DFT results

With r²SCAN, we obtain for VMn2Ru [No. 216] a ratio of absorption cross-section to particle volume for a small sphere suspended in water at wavelengths of 400 to 700 nm of 11 μm²/μm³ and a ratio of absorption cross-section to particle volume for a small sphere suspended in water at wavelengths of 700 to 1350 nm of 5.1 μm²/μm³. With r²SCAN, we obtain for LaCo2Sb2 [No. 129] a ratio of absorption cross-section to particle volume for a small sphere suspended in water at wavelengths of 400 to 700 nm of 15 μm²/μm³ and a ratio of absorption cross-section to particle volume for a small sphere suspended in water at wavelengths of 700 to 1350 nm of 7.9 μm²/μm³.